{"compound": "Sr3MgSi2O8", "space_group": "C2/c", "method": "r2SCAN, Reuss's bound at 300 K", "bulk modulus in the Reuss approximation at room temperature from the r2SCAN meta-GGA [GPa]": 103.3}
{"compound": "NaGdCu₂F₈", "space_group": "I422, no. 97", "method": "r2SCAN+U", "V/N [A^3/atom]": 13}
{"compound": "Y₂ZrO₅", "space_group": "Pnma, no. 62", "method": "DD-r2SCANH with spin-orbit coupling", "calculated band gap Eg [eV]": 5.5}
{"compound": "ScAl₂CON", "space_group": "R-3m, no. 166", "method": "HSE06", "calculated band gap Eg [eV]": 1.1}
{"compound": "PdPt₄", "space_group": "I4/m, no. 87", "method": "r2SCAN, intrinsic part, bands filled at 300 K", "remark": "without its moments", "r2SCAN SHC [ħ/e S/cm]": 2018, "SHC for spin along the spin-current direction (r2SCAN) [ħ/e S/cm]": 318}
{"compound": "NdNiSi₂", "space_group": "Cmcm, no. 63", "method": "r²SCAN", "bulk elastic modulus [GPa]": 122}
{"compound": "Tl₂PbZrS₄", "space_group": "C2/c, no. 15", "method": "r²SCAN", "crystal density [g/cm3]": 6.68, "energy relative to the most stable decomposition products [meV/atom]": -8, "cohesive energy [eV/atom]": 4.12}
{"compound": "Ag₄Se₅S(001) slab", "space_group": "Pmmn, no. 59", "method": "r²SCAN", "surface energy σ [J m⁻²]": 0.2}